β-Si3N4 [P63/m], Se on N's site, on the N site with 3 Si neighbours at a mean 1.74 Å, net spin 0 μB at charge +1 and 1 μB at charge 0, in a metastable form at charge 0 | r²SCAN (remark: one charge is never the lowest (negative U); from an extrapolated curve; such values missed their lab check) | E(q = 0, Req of q = +1) − E(q = 0, Req of q = 0): 1.22 eV | Huang-Rhys parameter for charge state 0, from the relaxed geometry of charge state +1: 21